First-principles data

crystal, space group, system, theory, remark, result
baddeleyite-type HfO2, -, "fluorine-titanium pair (F_i–Ti_Hf), charge-state-specific ground-state geometry", DD-r²SCAN, the supercell may bias an open shell's anisotropy; not checked against measurements, "lowest of the three principal elastic dipole components, charge -2, Fermi level pinned to the VBM (positive = lattice dilation) -1.8 eV; elastic dipole P_mid (intermediate eigenvalue, positive for outward expansion of the crystal), charge -2, E_F = VBM 3.0 eV; maximum principal elastic dipole, charge -2, E_F − E_VBM = 0 (positive for expansion) 6.7 eV"
α-Al2O3, R-3c, "interstitial Ge, in the lowest form on its migration path", DFT-r2SCAN, a rival form or path lies close; not checked against measurements, "lowest of the three principal elastic dipole components, charge +4, Fermi level pinned to the VBM (positive = lattice dilation) 9.2 eV; elastic dipole P_mid (intermediate eigenvalue, positive for outward expansion of the crystal), charge +4, E_F = VBM 10.9 eV; maximum principal elastic dipole, charge +4, E_F − E_VBM = 0 (positive for expansion) 62.1 eV"
wurtzite AlN, -, "hydrogen-magnesium pair (H_i–Mg_Al), charge-state-specific ground-state geometry", DD-r²SCAN, the pair may not be bound; not checked against measurements, "lowest of the three principal elastic dipole components, charge -2, Fermi level pinned to the VBM (positive = lattice dilation) 2.0 eV; elastic dipole P_mid (intermediate eigenvalue, positive for outward expansion of the crystal), charge -2, E_F = VBM 19.0 eV; maximum principal elastic dipole, charge -2, E_F − E_VBM = 0 (positive for expansion) 19.7 eV"
BN, F-43m, "O on N's site, in its lowest form at each charge", DFT-HSE06, not checked against measurements, "lowest of the three principal elastic dipole components, charge -1, Fermi level pinned to the VBM (positive = lattice dilation) 3.5 eV; elastic dipole P_mid (intermediate eigenvalue, positive for outward expansion of the crystal), charge -1, E_F = VBM 13.7 eV; maximum principal elastic dipole, charge -1, E_F − E_VBM = 0 (positive for expansion) 17.9 eV"
zincite (ZnO), -, "substitutional lithium on the zinc site (LiZn), charge-state-specific ground-state geometry", DFT-r2SCAN, not checked against measurements, "lowest of the three principal elastic dipole components, charge -1, Fermi level pinned to the VBM (positive = lattice dilation) -4.0 eV; elastic dipole P_mid (intermediate eigenvalue, positive for outward expansion of the crystal), charge -1, E_F = VBM -4.0 eV; maximum principal elastic dipole, charge -1, E_F − E_VBM = 0 (positive for expansion) -3.5 eV"
hexagonal La2O3, "P-3m1, no. 164", "lanthanum vacancy (VLa), charge-state-specific ground-state geometry", DD-r²SCAN, not checked against measurements, "lowest of the three principal elastic dipole components, charge -3, Fermi level pinned to the VBM (positive = lattice dilation) 4.7 eV; elastic dipole P_mid (intermediate eigenvalue, positive for outward expansion of the crystal), charge -3, E_F = VBM 11.5 eV; maximum principal elastic dipole, charge -3, E_F − E_VBM = 0 (positive for expansion) 11.5 eV"
InGaZnO4, P2/m, "Sn on In's site next to Zn on Ga's site, with its cations ordered, in its lowest form at each charge", DD-r²SCAN, the supercell may bias an open shell's anisotropy; not checked against measurements, "lowest of the three principal elastic dipole components, charge +1, Fermi level pinned to the VBM (positive = lattice dilation) 0.4 eV; elastic dipole P_mid (intermediate eigenvalue, positive for outward expansion of the crystal), charge +1, E_F = VBM 2.3 eV; maximum principal elastic dipole, charge +1, E_F − E_VBM = 0 (positive for expansion) 8.1 eV"
β-Ga2O3, C2/m, "C on O's site next to a vacancy of O, in the lowest form on its migration path", DFT-HSE06, a rival form or path lies close; not checked against measurements, "lowest principal value of the force dipole tensor at defect charge q = 0 (positive when it dilates the crystal) 10.0 eV; median of the three elastic dipole tensor eigenvalues for the defect with charge 0 (positive when the crystal tends to expand) 10.5 eV; highest principal component of the elastic dipole tensor, P_max (charge state 0, positive for expansion of the host) 13.7 eV"
diamond cubic Si, "Fd-3m, no. 227", "hydrogen-bismuth pair (H_i–Bi_Si), charge-state-specific ground-state geometry", DFT-r2SCAN, -, "lowest principal value of the force dipole tensor at defect charge q = 0 (positive when it dilates the crystal) 9.7 eV; median of the three elastic dipole tensor eigenvalues for the defect with charge 0 (positive when the crystal tends to expand) 9.7 eV; highest principal component of the elastic dipole tensor, P_max (charge state 0, positive for expansion of the host) 11.8 eV"
zinc blende SiGe, "F-43m, no. 216", "hafnium interstitial (Hf_i), ordered alloy, at the energy minimum of the migration path", DFT-r2SCAN, not checked against measurements, "lowest principal value of the force dipole tensor at defect charge q = 0 (positive when it dilates the crystal) 7.0 eV; median of the three elastic dipole tensor eigenvalues for the defect with charge 0 (positive when the crystal tends to expand) 8.2 eV; highest principal component of the elastic dipole tensor, P_max (charge state 0, positive for expansion of the host) 8.2 eV"
β-Si3N4, P63/m, "C on N's site next to interstitial H, in its lowest form at each charge", DFT-HSE06, the pair may not be bound; not checked against measurements, "lowest of the three principal elastic dipole components, charge -2, Fermi level pinned to the VBM (positive = lattice dilation) 7.2 eV; elastic dipole P_mid (intermediate eigenvalue, positive for outward expansion of the crystal), charge -2, E_F = VBM 11.1 eV; maximum principal elastic dipole, charge -2, E_F − E_VBM = 0 (positive for expansion) 19.4 eV"
wurtzite GaN, -, "substitutional palladium on the gallium site (PdGa), charge-state-specific ground-state geometry", DFT-HSE06, not checked against measurements, "lowest of the three principal elastic dipole components, charge -1, Fermi level pinned to the VBM (positive = lattice dilation) 5.6 eV; elastic dipole P_mid (intermediate eigenvalue, positive for outward expansion of the crystal), charge -1, E_F = VBM 7.7 eV; maximum principal elastic dipole, charge -1, E_F − E_VBM = 0 (positive for expansion) 10.9 eV"
m-ZrO2, -, "indium interstitial (In_i), in the energetically most favorable arrangement on its migration route", DFT-r2SCAN, a rival form or path lies close; not checked against measurements, "lowest of the three principal elastic dipole components, charge +3, Fermi level pinned to the VBM (positive = lattice dilation) 5.1 eV; elastic dipole P_mid (intermediate eigenvalue, positive for outward expansion of the crystal), charge +3, E_F = VBM 20.1 eV; maximum principal elastic dipole, charge +3, E_F − E_VBM = 0 (positive for expansion) 27.6 eV"
MgO, "Fm-3m, no. 225", "vacancy-indium pair (VMg–InMg), in the energetically most favorable arrangement on its migration route", DFT-PBEsol, a rival form or path lies close; not checked against measurements, "lowest of the three principal elastic dipole components, charge -1, Fermi level pinned to the VBM (positive = lattice dilation) 6.7 eV; elastic dipole P_mid (intermediate eigenvalue, positive for outward expansion of the crystal), charge -1, E_F = VBM 8.5 eV; maximum principal elastic dipole, charge -1, E_F − E_VBM = 0 (positive for expansion) 8.6 eV"
4H-SiC, P63mc, "interstitial W, in its lowest form at each charge", DD-r²SCAN, not checked against measurements, "lowest of the three principal elastic dipole components, charge +2, Fermi level pinned to the VBM (positive = lattice dilation) 17.7 eV; elastic dipole P_mid (intermediate eigenvalue, positive for outward expansion of the crystal), charge +2, E_F = VBM 25.5 eV; maximum principal elastic dipole, charge +2, E_F − E_VBM = 0 (positive for expansion) 25.8 eV"
HfZrO4, Pc, "interstitial Pd, an ordered alloy, in the lowest form on its migration path", DFT-HSE06, a rival form or path lies close; not checked against measurements, "lowest principal value of the force dipole tensor at defect charge q = 0 (positive when it dilates the crystal) 11.4 eV; median of the three elastic dipole tensor eigenvalues for the defect with charge 0 (positive when the crystal tends to expand) 20.4 eV; highest principal component of the elastic dipole tensor, P_max (charge state 0, positive for expansion of the host) 29.4 eV"
hcp Co, -, "tantalum–vacancy pair (VCo–TaCo), in the energetically most favorable arrangement on its migration route", RPBE, a rival form or path lies close; this method missed its lab check, lowest principal elastic dipole moment (positive sign: defect expands the lattice) 0.3 eV; middle principal value of the elastic dipole tensor P_ij (positive = expands the crystal) 1.8 eV; largest eigenvalue of the defect force-dipole tensor (positive when the defect expands the lattice) 5.8 eV
low quartz (SiO2), -, "substitutional arsenic on the oxygen site (AsO), charge-state-specific ground-state geometry", DFT-HSE06, the supercell may bias an open shell's anisotropy; not checked against measurements, "lowest principal value of the force dipole tensor at defect charge q = 0 (positive when it dilates the crystal) 1.6 eV; median of the three elastic dipole tensor eigenvalues for the defect with charge 0 (positive when the crystal tends to expand) 4.1 eV; highest principal component of the elastic dipole tensor, P_max (charge state 0, positive for expansion of the host) 12.5 eV"
sinoite (Si2N2O), -, "nitrogen-on-oxygen antisite (NO), charge-state-specific ground-state geometry", DD-r²SCAN, the supercell may bias an open shell's anisotropy; not checked against measurements, "lowest of the three principal elastic dipole components, charge +1, Fermi level pinned to the VBM (positive = lattice dilation) 0.6 eV; elastic dipole P_mid (intermediate eigenvalue, positive for outward expansion of the crystal), charge +1, E_F = VBM 1.3 eV; maximum principal elastic dipole, charge +1, E_F − E_VBM = 0 (positive for expansion) 3.6 eV"
rhombohedral LaAlO3, R-3c, "interstitial C, in the lowest form on its migration path", DFT-HSE06, "rough, as the host's stress is far from linear; a rival form or path lies close; depends on the cell's size; not checked against measurements", "lowest of the three principal elastic dipole components, charge +4, Fermi level pinned to the VBM (positive = lattice dilation) 14.9 eV; elastic dipole P_mid (intermediate eigenvalue, positive for outward expansion of the crystal), charge +4, E_F = VBM 24.7 eV; maximum principal elastic dipole, charge +4, E_F − E_VBM = 0 (positive for expansion) 42.9 eV"
bixbyite In2O3, "Ia-3, no. 206", "cobalt interstitial (Co_i), in the energetically most favorable arrangement on its migration route", DFT-HSE06, a rival form or path lies close; the supercell may bias an open shell's anisotropy; not checked against measurements, "lowest of the three principal elastic dipole components, charge +2, Fermi level pinned to the VBM (positive = lattice dilation) 6.9 eV; elastic dipole P_mid (intermediate eigenvalue, positive for outward expansion of the crystal), charge +2, E_F = VBM 6.9 eV; maximum principal elastic dipole, charge +2, E_F − E_VBM = 0 (positive for expansion) 10.8 eV"
cubic Sc2O3, Ia-3, "F on O's site next to a vacancy of O, in its lowest form at each charge", DFT-HSE06, not checked against measurements, "lowest of the three principal elastic dipole components, charge +1, Fermi level pinned to the VBM (positive = lattice dilation) 0.3 eV; elastic dipole P_mid (intermediate eigenvalue, positive for outward expansion of the crystal), charge +1, E_F = VBM 1.1 eV; maximum principal elastic dipole, charge +1, E_F − E_VBM = 0 (positive for expansion) 2.8 eV"
alpha-CaF2, -, "vacancy-oxygen pair (VF–OF), in the energetically most favorable arrangement on its migration route", DFT-r2SCAN, not checked against measurements, "lowest principal value of the force dipole tensor at defect charge q = 0 (positive when it dilates the crystal) -0.2 eV; median of the three elastic dipole tensor eigenvalues for the defect with charge 0 (positive when the crystal tends to expand) 1.0 eV; highest principal component of the elastic dipole tensor, P_max (charge state 0, positive for expansion of the host) 1.2 eV"
zinc blende InP, -, "hydrogen-boron pair (H_i–B_In), charge-state-specific ground-state geometry", DFT-HSE06, -, "lowest of the three principal elastic dipole components, charge +1, Fermi level pinned to the VBM (positive = lattice dilation) -10.5 eV; elastic dipole P_mid (intermediate eigenvalue, positive for outward expansion of the crystal), charge +1, E_F = VBM -10.5 eV; maximum principal elastic dipole, charge +1, E_F − E_VBM = 0 (positive for expansion) 0.3 eV"
C54 TiSi2, Fddd, In on Si's site, DFT-r2SCAN, not checked against measurements, lowest principal elastic dipole moment (positive sign: defect expands the lattice) 8.5 eV; middle principal value of the elastic dipole tensor P_ij (positive = expands the crystal) 10.8 eV; largest eigenvalue of the defect force-dipole tensor (positive when the defect expands the lattice) 12.3 eV
α-MoSi2, I4/mmm, Co on Mo's site, RPBE, not checked against measurements, lowest principal elastic dipole moment (positive sign: defect expands the lattice) -5.8 eV; middle principal value of the elastic dipole tensor P_ij (positive = expands the crystal) -3.1 eV; largest eigenvalue of the defect force-dipole tensor (positive when the defect expands the lattice) -3.1 eV
hcp Ru, -, "single vacancy paired with vanadium at a substitutional site, in the energetically most favorable arrangement on its migration route", DFT-r2SCAN, a rival form or path lies close; the same calculation in PBEsol missed its lab check, lowest principal elastic dipole moment (positive sign: defect expands the lattice) -9.9 eV; middle principal value of the elastic dipole tensor P_ij (positive = expands the crystal) -9.2 eV; largest eigenvalue of the defect force-dipole tensor (positive when the defect expands the lattice) -9.0 eV
Cu, Fm-3m, "Cr on Cu's site next to a vacancy of Cu, in the lowest form on its migration path", DFT-PBEsol, a rival form or path lies close; this method missed its lab check, lowest principal elastic dipole moment (positive sign: defect expands the lattice) -2.3 eV; middle principal value of the elastic dipole tensor P_ij (positive = expands the crystal) -1.1 eV; largest eigenvalue of the defect force-dipole tensor (positive when the defect expands the lattice) -0.3 eV
CuAu-I ordered InGaAs2, -, "vacancy-silicon pair (VGa–SiIn), ordered alloy, lowest-energy configuration for each charge state", DFT-r2SCAN, not checked against measurements, "lowest of the three principal elastic dipole components, charge -1, Fermi level pinned to the VBM (positive = lattice dilation) -16.1 eV; elastic dipole P_mid (intermediate eigenvalue, positive for outward expansion of the crystal), charge -1, E_F = VBM -10.8 eV; maximum principal elastic dipole, charge -1, E_F − E_VBM = 0 (positive for expansion) -8.1 eV"
alpha-quartz GeO2, -, "germanium vacancy (VGe), charge-state-specific ground-state geometry", DFT-r2SCAN, depends on the cell's size; not checked against measurements, "lowest of the three principal elastic dipole components, charge -2, Fermi level pinned to the VBM (positive = lattice dilation) -20.7 eV; elastic dipole P_mid (intermediate eigenvalue, positive for outward expansion of the crystal), charge -2, E_F = VBM -3.0 eV; maximum principal elastic dipole, charge -2, E_F − E_VBM = 0 (positive for expansion) 0.9 eV"